First-principles data

crystal	symmetry	case	functional	remark	result
CsO4Br	F-43m	keeping the CsO4Cl lattice	SevenNet-l3i5 (machine-learned potential)	without LO-TO splitting	highest optical phonon frequency at Γ 834 cm-1
In3P2	R-3m	-	WC	-	density of states within about 0.2 eV of the Fermi energy 0.267 states/eV per atom
Bi2OS2	P4/nmm	-	r2SCAN+D3(BJ)	-	lowest zone-centre optic mode frequency (negative when imaginary) 24.84 cm-1
CaScCo2Pb2	P-3m1	-	HSE	-	calculated energy band gap 0.00 eV
TaRh	P4/mmm	-	PET-OMAD-S (machine-learned potential)	without LO-TO splitting	highest optical phonon frequency at Γ 193 cm-1
In6P4SbAs	Cm	(010)-plane biaxial strain: +3%	r²SCAN	-	lowest zone-centre optic mode frequency (negative when imaginary) 38.82 cm-1
HfPdAgGa	F-43m	-	vdW-DF2	-	V/N 18.7 Å³/atom
LaAgAs	P63/mmc	-	r²SCAN	-	cell parameter a 4.444 Å; c 8.390 Å; ρ 7.446 g/cm^3; mean nearest-neighbour (NN) spacing 2.815 Å
FeSi2	P42/mnm	-	SevenNet-0 (machine-learned potential)	without LO-TO splitting	highest optical phonon frequency at Γ 471 cm-1
ordered In0.6Al0.4P	I-4m2	-	GGA-PBEsol	-	mh* (harmonic average over directions) 0.231 m₀; Hill shear modulus 36.71 GPa; E_VRH 94.59 GPa; elastic stiffness c11 131.9 GPa; elastic stiffness c12 34.67 GPa
Pb3MoO6	R-3	-	r²SCAN	-	V/N 16.4 Å³/atom
PbMnBr2I2	C2/m	keeping the PbCdBr2I2 lattice	r2SCAN+D3(BJ)	without LO-TO splitting	highest optical phonon frequency at Γ 159 cm-1
Ta2ZnAl	Amm2	(001)-plane biaxial strain: +3%	HSE	-	calculated energy band gap 0.00 eV
Ag2CdSiSe4	I-42m	-	HSE	doubtful: it includes the strain energy of another functional's geometry	enthalpy of formation -0.47 eV per atom
CoPtH6	R-3	-	mBEEF	-	density of states within about 0.2 eV of the Fermi energy 0.074 states/eV per atom; electron spin polarization in an energy window around EF 100 %; largest atomic spin magnetic moment 1.012 μ_B
Hg6SSeTe4	P3m1	-	Stillinger-Weber (force field)	-	V/N 31.1 Å³/atom